formula	space group	case	method	remark	IP [eV]
Ga₃PAsSb	Imm2, No. 44	(100) surface plane, 8.2 Å thick	HSE06@PBE	-	5.0
ScCu3In2O6	C2/m	(010) surface, 4.9 Å film	DFT-LDA	-	5.0
Bi₂Sb₂Se₃Te₃	Pm, No. 6	2D sheet, layer count 2	DFT-LDA	doubtful	5.3
SnO₂	-	thin film exposing the (001) face, approximately 8 Å thick	HSE06+D3(BJ)	-	8.4
PbSb₂Te₄	R-3m, No. 166	2D sheet, layer count 2	rev-vdW-DF2	-	5.0
antifluorite Rb2S	Fm-3m	(111) surface, 4.5 Å film	GGA-PBE	-	2.9
AlLaO₃	I4/mcm, No. 140	(100) surface plane, 8.1 Å thick	GGA-PBE	-	6.1
PbAl₂CaSi	P3m1, No. 156	(11-20) surface plane, 8.7 Å thick	revPBE	-	3.3
InB₃P₂Sb₂	R3m, No. 160	(11-20) surface plane, 3.7 Å thick	r²SCAN	-	5.2
ordered Ga₀.₂Al₀.₈Sb	Imm2, No. 44	(100) surface plane, 6.5 Å thick	HSE	-	5.3
ZnScInO₄	R3m, No. 160	(11-20) surface plane, 8.5 Å thick	r²SCAN	-	5.6
wurtzite BP	-	(11-20) surface plane, 4.8 Å thick	LAK	-	6.1
BiNaSeTe	R3m, No. 160	(11-20) surface plane, 8.7 Å thick	PW91	-	4.9
Hf₂S₃O	P2₁, No. 4	(001) surface plane, 6.6 Å thick	HSE06@PBE	-	6.5
alpha-GeTe	-	(11-20) surface plane, 12.5 Å thick	GGA-PBEsol	-	4.7
Al2NP	P3m1	(11-20) surface, 10.5 Å film	HSE	-	5.5